- Mo(OH)(a) → Mo(a) + OH(a) on the (110) face of molybdenum: rev-vdW-DF2 (remark: this method missed its lab check) E<sub>a</sub> from the adsorbed reactant 0.28 eV